According to r2SCAN+rVV10, tricarbonyl(1,3-cyclohexadiene)ruthenium adsorbed on a full inhibitor layer of acetic acid (bound by AcOH + OH* → C2H3O2* + H2O; 3.4 per nm²) on amorphous SiO2 with 4.1 OH per nm² (1.45 nm² cell) (remark: not checked against measurements; one patch of a glass that a learned potential made; the slab has a lower form) has a non-dissociative adsorption energy (negative if bound) of -0.73 eV.